When YIrIn [P-62m] is calculated with DFT-r2SCAN, the nearest-neighbour Ir–In distance is 2.75 Å and the nearest-neighbour Y–Ir distance is 3.01 Å.